DFT results

With DFT (r2SCAN), we obtain for polar orthorhombic (Pca21) ZrO2 (-2% biaxially strained (011) film, homogeneous polarization reversal, O ions traversing the metal planes, Pbcm path) (remark: not checked against measurements) a switching barrier of 135.6 meV per formula unit and a spontaneous polarization (half the charge switched along c) of 65.6 μC/cm². Calculations on Hf-for-Ru substitution in amorphous Ru70Ta30 (site-averaged) with DFT (r2SCAN) (remark: this method missed its lab check; a learned potential made the glass; some hops differ from the host atom's; only 2 sites gave a value; sites were chosen for an easy hop of the host's atom) yield an activation energy of the vacancy hop relative to Ru's own (barrier difference less binding) of -1.28 eV. Calculations on the band of the torsion of OH bonded to Zr (one mode per cell) at the reacting site after the step Zr-O-H* + HfCl4 → Zr-O-HfCl3* + HCl (earlier: ZrCl4 binds at O-H and loses Cl as HCl, then H2O replaces the grafted group's Cl with OH, releasing HCl (three times)) on α-cristobalite SiO2(101) with a single-silanol density of 4.9 nm⁻² (simulation cell of 1.6 nm²) with DFT-PBEsol (remark: such values missed their lab check in r2SCAN+rVV10; the product may have lower forms; less sure, as it couples to atoms that were held) yield a harmonic wavenumber of 366 cm-1. With DFT (r2SCAN), we obtain for an O atom (bonded to 2 In, 1 Ga and 1 Zn; to 1 In, 1 Ga and 1 Zn without the defect; 2.54 Å from the defect) at an O vacancy with one H 3.7 Å away (charge -1; as H on metal; the missing O was bonded to 1 In, 1 Ga and 1 Zn; the metals nearest to the vacant site are In at 2.2 Å, In at 2.6 Å, Ga at 3.3 Å, Zn at 3.6 Å and Ga at 3.8 Å) in a-InGaZnO (In:Ga:Zn = 2:1:1) (remark: not checked against measurements; a learned potential made the glass; it may ionize in a larger cell; metals trap two of the electrons, and in HSE06 such forms are almost never as stable as charge +1; includes a lasting rearrangement of the glass; without the cell's charged background, about 0.2 eV higher per unit of positive charge; with the core hole its sign may differ) an initial-state O 1s binding-energy shift (relative to its element's mean in the defect-free film) of -0.59 eV and an initial-state O 1s binding-energy shift (relative to the same atom without the defect) of -0.11 eV. With r²SCAN+rVV10//rev-vdW-DF2, we obtain for NH3 adsorbed on the MeCp-precovered Ir(211) surface (1.6 MeCp/nm²) (A = 1.82 nm²) (remark: the same calculation in rev-vdW-DF2 missed its lab check on clean surfaces; the clean surface's cell may differ in width) a change in adsorption energy from the clean surface (positive if weaker) of 0.29 eV. Calculations on the reaction H2S → SH* + H* (dissociative adsorption) on bare monoclinic HfO2(-111) (1.31 nm² cell) with HSE06-D3(BJ)//r²SCAN+rVV10 (remark: not checked against measurements) yield an adsorption energy before reaction (negative if bound) of -0.95 eV, a reaction energy (from the separated reactants to the product) of -1.45 eV and a reaction energy (from the separated reactants to the product, at the best site found) of -1.95 eV. With optB86b-vdW, we obtain for 1L CdCl2 on 1L GaSe in parallel orientation with AbbA BcA registry (stacking written from the bottom layer up, anion sites capitalized, lattice mismatch fully accommodated by strain) (remark: not checked against measurements) a valence band maximum relative to the vacuum above of -5.898 eV and a conduction band minimum relative to the vacuum above of -4.256 eV. With ωB97M-V/C-PCM//B3LYP-D4, we obtain for the aqueous cleavage of the Si-Si bond of SiH2(NH2)-SiH3 (a cluster model of silicon-rich nitride) by F⁻ (microsolvated by 3 extra waters, 1 mol/L etchant, associative route) (remark: this method missed its lab check) a Gibbs energy of the reactant complex relative to the separated reactants (25 °C) of 35.2 kJ/mol, a Gibbs energy of the first transition state relative to the separated reactants (Si-F forms, 25 °C) of 42.4 kJ/mol, a Gibbs energy of the first intermediate relative to the separated reactants (adduct, 25 °C) of 34.1 kJ/mol, a Gibbs energy of the second transition state relative to the separated reactants (H transfer, 25 °C) of 47.8 kJ/mol, a Gibbs energy of the second intermediate relative to the separated reactants (adduct, 25 °C) of 36.0 kJ/mol and a Gibbs energy of the third transition state relative to the separated reactants (Si-O forms, 25 °C) of 62.3 kJ/mol. With hybrid DFT (HSE06), we obtain for monoclinic (P21/c) Hf0.5Zr0.5O2 with Sr on 6.25% of the cation sites and Nb on 12.5% of the cation sites (stress-free, one quasi-random Hf13Zr13Nb4Sr2O64 cell) (remark: not checked against measurements) a theoretical band gap (counting any defect levels) of 4.59 eV. Calculations on ZrO2 (polar orthorhombic, Pca2_1) co-doped with Y on 12.5% and Si on 6.25% of cation sites, with charge-compensating vacancies on 3.12% of the O sublattice (stress-free, one Zr26Y4Si2O62 SQS, monodomain, 1 = long axis, 3 = polarization direction with fluorite as the nonpolar reference) with DFT-PBEsol (remark: not checked against measurements) yield an elastic constant C11 of 298 GPa, an elastic constant C22 of 345 GPa, an elastic constant C33 of 336 GPa, an elastic constant C23 of 117 GPa, an elastic constant C13 of 103 GPa and an elastic constant C12 of 123 GPa. With harmonic transition-state theory on optB88-vdW//rev-vdW-DF2, we obtain for the reaction Ni(PF3)4* → Ni(PF3)3* + PF3* on Al/Ni-terminated NiAl(110) precovered with 1.8 CH3CH(CH2)CH3 per nm² (A = 1.64 nm²) (remark: the same calculation in rev-vdW-DF2 missed its lab check on clean surfaces' barriers; only an estimate, as no saddle converged; may be too fast, as any rise to the separated fragments isn't counted) a log10 of the forward rate constant in s⁻¹ (200 °C) of -0.9, a log10 of the forward rate constant in s⁻¹ (300 °C) of 1.5, a log10 of the forward rate constant in s⁻¹ (400 °C) of 3.3 and a log10 of the reaction probability per collision from the gas (300 °C, if the layer doesn't block it) of -7.9. Calculations on an O atom (in AlHO; bonded to H and Al) of the adsorbed product of the step (O)2AlCl* + H2O → (O)2Al(OH)* + HCl (earlier: AlCl3 monomer binds at O-H and loses Cl as HCl, then the grafted group loses Cl as HCl to another O-H) on hydroxylated α-Al2O3(0001), with 15.3 bridging OH per nm² (coverage 0.73 per nm²) with PBEsol ΔSCF on r²SCAN+rVV10 geometries (remark: not checked against measurements; the product may have lower forms) yield a core-level O 1s binding-energy shift (relative to O bonded to 2 H in gaseous H2O) of -4.40 eV. Calculations on RuCl2(CO)3 adsorbed on the Ru(0001) surface precovered with 23.6 × 10^14 B atoms/cm² (A = 1.02 nm²) with optB88-vdW//rev-vdW-DF2 (remark: the same calculation in rev-vdW-DF2 missed its lab check on clean surfaces; the surface itself rearranges; an adsorbed state may be short-lived; it may split as it lands; the layer has a lower arrangement that the search missed; the search may have missed a lower arrangement of the layer) yield a change in adsorption energy from the clean surface (positive if weaker) of 2.14 eV. With RPBE//rev-vdW-DF2, we obtain for Si3H8 adsorbed on the Si-terminated NbSi2(10-12) surface pre-covered by 6.5 Br nm⁻² (A = 1.53 nm²) (remark: the same calculation in rev-vdW-DF2 missed its lab check on clean surfaces; the surface itself rearranges; an adsorbed state may be short-lived) an adsorption energy (negative if bound) of 0.30 eV. Calculations on Sr at the Li position in ferroelectric lithium niobate with DD-RSH-CAM (remark: a further charge may be stable; this method missed its lab check) yield a highest stable charge of 1 e and a lowest stable charge of 0.00 e. Calculations on Ag on Al's site in Al4Sb3As (P-43m) (an ordered alloy) with DD-RSH-CAM yield a zero phonon line (electron capture at charge -1) of 0.53 eV, a relaxation energy (electron capture at charge -1) of 0.14 eV, a mean phonon energy (electron capture at charge -1) of 28 meV, a lower bound on the Huang Rhys factor (electron capture at charge -1) of 5.2, a classical barrier to nonradiative capture (electron capture at charge -1) of 0.26 eV and an emission peak if radiative (electron capture at charge -1) of 0.38 eV.